crystal  symmetry  system  experiment  functional  remark  result
Ag<sub>6</sub>SiSO<sub>8</sub>  #141  Cu<sub>Ag</sub> (5-fold site), substitution level 1/12  -  HSE06  doubtful  calculated largest energy gap near the Fermi level 1.089 eV
YZrCo2  P4/mmm  (110) surface, 4.5 Å film  -  HSE06  doubtful: it includes the strain energy of another functional's geometry  E<sub>surf</sub> 1.7 J m⁻²
Ru<sub>5</sub>Ni<sub>3</sub>  #12  -  -  SOGGA11  doubtful: it includes the strain energy of another functional's geometry  formation enthalpy 0.2 eV atom⁻¹
Zn3V2O8  Cmce  Ir substituting for Zn (site 2 of 2), 1 in 6  -  LDA  doubtful: it includes the strain energy of another functional's geometry  substitution energy 3.5 eV
Ca<sub>2</sub>Pd<sub>6</sub>Sb  #12  -  -  r2SCAN+rVV10  -  volume per atom 19 Å^3/atom
Zr<sub>3</sub>AlS  #63  Al<sub>S</sub><sup>0</sup>, 30-atom cell, chemical potentials of the pure elements  -  PBEsol  -  E<sub>f</sub> 4.9 eV
Mg4IrPtSi2  P-6m2  -  -  vdW-DF2  -  electronic DOS in a window of about ±0.4 eV centered on the Fermi energy 0.179 states/eV per atom
Mg<sub>4</sub>CuIn  #15  -  -  PBEsol  -  electronic DOS in a window of about ±0.4 eV centered on the Fermi energy 0.380 states/eV per atom
Ti<sub>3</sub>Cr<sub>5</sub>  #229  -  -  mTASK  doubtful  net magnetic moment μ 1.5 μ_B/atom
CrRu<sub>3</sub>  #59  (100) slab, thickness t = 8.4 Å  -  vdW-DF3-opt1  doubtful: it includes the strain energy of another functional's geometry  E<sub>surf</sub> 2.8 J m⁻²
TiCoGe  -  (10-10) surface slab, ~10 Å thick, indexed on the ordered crystal's axes, outermost Co replaced by Pd  -  HSE06  -  calculated energy band gap 0.0 eV
MoIr2  -  (001) film, about 11 Å thick ({0001} on the underlying hexagonal axes), with Ni for the outermost Ir  -  vdW-DF2  -  electron work function 4.4 eV
MgPd2Ga  P63/mmc  Ge substituting for Ga, 1 in 8  -  r2SCAN  -  length of lattice vector a 4.265 Å; unit-cell edge length c 8.399 Å; average distance from the dopant site to its 6 nearest neighbors 2.542 Å; change in average atomic volume -0.047 %
ordered GaP<sub>0.5</sub>Sb<sub>0.5</sub>  #1  H<sub>i</sub><sup>0</sup>, calculated in a cell of 32 atoms  -  r2SCAN+SOC  -  calculated largest energy gap near the Fermi level 0.558 eV; calculated highest occupied to lowest unoccupied eigenvalue gap 0.000 eV
TiCu<sub>2</sub>  #63  (010) slab, thickness t = 6.8 Å  -  PBEsol  -  nearest-neighbor distance averaged over all atoms 2.512 Å; film thickness measured between the outermost atomic centers 4.733 Å; smallest interatomic separation 2.486 Å
La<sub>3</sub>ScZn<sub>4</sub>  #123  (110) slab, thickness t = 7.4 Å  -  HSE03  -  calculated energy band gap 0.0 eV
VRu<sub>3</sub>Ge<sub>2</sub>  #123  (101) slab, thickness t = 11.3 Å  -  PBEsol  -  E<sub>surf</sub> 2.3 J m⁻²
SnPt<sub>3</sub>Se<sub>8</sub>  #164  In<sub>Pt</sub> (site 1 of 2), substitution level 1/9  -  r2SCAN  -  electronic DOS in a window of about ±0.4 eV centered on the Fermi energy 0.150 states/eV per atom
ordered Ga<sub>0.4</sub>Al<sub>0.6</sub>P<sub>0.2</sub>As<sub>0.8</sub>  #44  V<sub>Ga</sub><sup>0</sup> (next to 4 As), calculated in a cell of 30 atoms  -  HSE06  -  calculated largest energy gap near the Fermi level 1.638 eV; calculated highest occupied to lowest unoccupied eigenvalue gap 0.000 eV
NbMoSn<sub>2</sub>S<sub>8</sub>  #25  Ga<sub>Sn</sub> (site 2 of 2), substitution level 1/4  -  BEEF-vdW  -  electronic DOS in a window of about ±0.4 eV centered on the Fermi energy 0.558 states/eV per atom
zinc tantalate  #136  -  ZnTa2O6 (Pbcn): band gap = 4.36 eV  r2SCAN+D3(BJ)  -  calculated largest energy gap near the Fermi level 3.453 eV; calculated highest occupied to lowest unoccupied eigenvalue gap 3.453 eV
ordered ScSe<sub>0.5</sub>S<sub>0.5</sub>  #160  -  -  PBEsol  -  lowest zone-center optical phonon frequency (negative if imaginary) 170.6 1/cm
TaNb2MoS8  Pmm2  neutral Nb interstitial, 24-atom cell, from the pure elements  -  rVV10  -  E<sub>f</sub> -1.9 eV
Sr3Ga2As4  C2/c  neutral Ga vacancy, 36-atom cell  -  PBEsol  -  net spin magnetic moment per cell 0.926 μB; maximum spin magnetic moment on a single atom 0.185 μB